Task: estimate the r²SCAN result for a H interstitial in Sm-Pt-Pb compound Sm5Pt2Pb in I4/mcm (remark: 4f moments left out).
Answer: single-atom hydrogen binding energy in the host 1.12 eV, change in cell volume induced by one extra hydrogen atom 1.4 Å3 and change in total magnetization of the cell upon insertion of one H atom -1.1 μ_B